Calculated properties

α-Al2O3 (space group R-3c), rhodium substituting for aluminum (RhAl), charge -3, spin 1/2, about C1 symmetry, nucleus: Rh with 3 O at 2.05 to 2.12 Å and 1 Al at 2.29 Å, part of the defect and with the most spin
functional: r2SCAN on HSE06 geometries
remark: this charge is never the stable one
Voronoi spin population of the atom: 0.843 electrons

AlH3(N(CH3)3)* dissociation to AlH3* and N(CH3)3* on a ruthenium (0001) surface precovered with 11.8 F nm⁻², 1.02 nm² surface supercell
functional: harmonic transition-state theory on r2SCAN+rVV10//rev-vdW-DF2
remark: the same calculation in rev-vdW-DF2 missed its lab check on clean surfaces' barriers; an adsorbed state may be short-lived; it may split as it lands; only an estimate, as no saddle converged; may be too fast, as any rise to the separated fragments isn't counted
log10 of the forward rate coefficient in s⁻¹ at 200 °C: -16.6
log10 of the forward rate coefficient in s⁻¹ at 300 °C: -11.2
log10 of the forward rate coefficient in s⁻¹ at 400 °C: -7.4

unimolecular decomposition [YCl2(NiPr2)]⁺ → YCl2 + [NiPr2]⁺ (rearranged) in the gas phase
functional: ωB97M-V//ωB97X-D3(BJ)
remark: not checked against measurements
reaction energy for dissociation at 0 K: 1.05 eV

A-type La2O3, hydrogen-silicon pair (H(i)–Si(La)), charge 0, Cs symmetry, local vibrational mode: the 5th highest of 7
functional: DFT (r2SCAN)
angle between the c axis and the displacement of the defect H atom: 52 deg

amorphous InGaZnO4 (a-InGaZnO4), In atom (with a share of the trapped electrons; neighbours O at 2.08, 2.17 and 2.26 Å; nearest metal Ga at 2.64 Å; 1.57 Å from the defect) at an O vacancy with one H 2.2 Å away (charge -1; as H on metal; the missing O was bonded to 1 In, 1 Ga and 1 Zn; the metals nearest to the vacant site are In at 1.6 Å, Ga at 1.7 Å, Zn at 2.5 Å, Zn at 2.7 Å and Ga at 3.7 Å)
functional: DFT (r2SCAN)
remark: such values missed their lab check, which had only other elements; a learned potential made the glass; metals trap two of the electrons, and in HSE06 such forms are almost never as stable as charge +1
¹¹⁵In nuclear quadrupole coupling constant (C_Q): 361 MHz
EFG tensor asymmetry: 0.74

a-Al2O3 on bixbyite-type In2O3(001), added F atom (bonded to 1 Al at 1.73 Å; 1.4 Å into the amorphous Al2O3 from the interface) at an O vacancy with added F (charge +1; 1.4 Å into the amorphous Al2O3 from the interface) in a stack
functional: PBEsol ΔSCF on HSE06 geometries
remark: atoms' shifts narrowly missed their lab check; one small model of the interface
core-level F 1s binding energy (from the valence band maximum of bixbyite In2O3, calibrated to one measured line): 683.54 eV

bare wurtzite ZnO(10-10), ligand transfer O* + PF5 → O-PF4* + F*, which hands F to a top Zn atom (originally bonded to 3 O), 1.34 nm² cell
functional: r2SCAN+rVV10
F-Zn separation at the saddle point (bond formed in the reaction): 2.19 Å
P-O separation at the saddle point (bond formed in the reaction): 1.60 Å
interatomic P-F distance in the activated complex (bond cleaved by the reaction): 2.39 Å
lower bound on the magnitude of the transition-state imaginary frequency: 123 cm^-1

Ge–O bond cleavage in Ge(SiH3)3-OH (a cluster model of SiGe) by HF in aqueous solution, direct mechanism with no adduct intermediate, 3 additional explicit waters, etchant concentration 1 mol/L
functional: ωB97M-V/SMD//B3LYP-D4
remark: this method missed its lab check
Gibbs free energy of activation ΔG‡ at 25 °C for the greatest climb from the reactants or any previously reached minimum: 70.4 kJ mol⁻¹
decadic logarithm of the Eyring–Polanyi rate per bond in s⁻¹ at 25 °C with etchant at 1 mol dm⁻³: 0.5
log k_2 (Eyring, per bond, k_2 in M⁻¹ s⁻¹, 25 °C, infinite dilution): 0.5

amorphous gallium-zinc oxide (2:1 Ga:Zn), O atom (bonded to 2 Ga and 1 Zn; 2.50 Å from the defect) at an O vacancy holding one H (charge +1; as H on metal; the missing O was bonded to 3 Ga; nearest metals Ga at 1.6 Å, Ga at 2.2 Å, Ga at 2.7 Å, Zn at 3.2 Å and Ga at 3.5 Å)
functional: DFT (r2SCAN)
remark: not checked against measurements; a learned potential made the glass; without the cell's charged background, about 0.2 eV higher per unit of positive charge; with the core hole its sign may differ
O 1s XPS binding energy shift (initial-state approximation) referenced to the mean of all O sites in the defect-free film: 0.10 eV
change in the atom's initial-state O 1s binding energy on introducing the defect: 0.27 eV

Zn2SnO4 (P4122) with Ti on 6.25% of the Zn sites (1.5×10²¹ cm⁻³), periodic array of neutral dopants, site beside 6 O, at the undoped r2SCAN lattice, site symmetry 2, no spin-orbit coupling
functional: DFT (r2SCAN)
remark: not checked against measurements
valence-band shift ΔE_v relative to the undoped crystal, aligned at the host cores: -0.093 eV
band-unfolding weight of the VBM state: 87 %
titanium character of the valence band edge: 0.2 %
exchange splitting of the valence band maximum (minority minus majority spin): 0.001 eV
CBM shift upon doping, with host-core alignment: -0.007 eV
spectral weight retained by the conduction band edge: 97 %

elementary step SiF2N(CH3)2* → SiFN(CH3)2* + F* on the Si-terminated (210) surface of HfSi (cell with b < c < a)
functional: rev-vdW-DF2
remark: this method missed its lab check
barrier height from the adsorbed reactant to the transition state: 0.27 eV

hydroxylated bixbyite Y2O3(111) surface with 3.1 bridging OH groups per nm², C atom (in C5HF6O2; bonded to 3 F and C; one of 2 alike) of reacted hexafluoroacetylacetone (enol) (split into C5HF6O2 (on Y) and H (on O)), coverage = 0.52/nm2
functional: r2SCAN ΔSCF on r2SCAN+rVV10 geometries
remark: its lab check passed, but had no case like this; other products may be lower; less sure, as electrons probably drifted into a level that the hole pulls down
C 1s core-level binding energy (CLBE, from the surface's pre-adsorption vacuum level, aligned to one measured peak): 296.90 eV

baddeleyite (ZrO2), vacancy-gallium pair (VO–GaZr), most stable geometry for each charge state
functional: DD-r2SCAN
remark: the supercell may bias an open shell's anisotropy; not checked against measurements
P_min (q = +2, E_F at VBM), lowest principal value of the elastic dipole tensor P_ij (P > 0 for expansion): -10.7 eV
intermediate principal value of the force dipole tensor (elastic dipole, positive for dilation of the crystal) in the +2 charge state, E_F at the valence band top: -3.8 eV
elastic dipole tensor, max. principal value (q = +2, E_F at VBM, > 0 for expansion): 2.9 eV

antipolar Hf0.5Zr0.5O2 (orthorhombic, Pbca, No. 61) with site occupancies of 12.5% Ta (cation) and 6.25% N (anion), stress-free, Hf14Zr14Ta4O60N4 SQS supercell, one configuration
functional: r2SCAN+rVV10
average effective coordination number of N: 3.8
average bond length l_av of N: 2.105 Å
average effective coordination number of O: 3.4
average bond length l_av of O: 2.133 Å

the reaction Mo(NH3)I2* → MoI2* + NH3* on Mo/N-terminated β-Mo2N(001)
functional: r2SCAN+rVV10//rev-vdW-DF2
remark: the same calculation in rev-vdW-DF2 missed its lab check; the barrier may be far too high, as the path may not begin at the reactant's lowest pose
barrier height from the adsorbed reactant to the transition state: 0.70 eV

oxidation of the Si–Ge bond in the SiGe cluster model SiF3-Ge(GeH3)3 by HO2⁻ in water, 1 M etchant, +3 explicit H2O, multi-step oxidation
functional: ωB97M-V/SMD//B3LYP-D4
remark: this method missed its lab check; no saddle was found, so a constrained structure stands in for it
free energy of the Si–O bond-forming transition state TS1 relative to the isolated reactants at 25 °C: 24.8 kJ mol⁻¹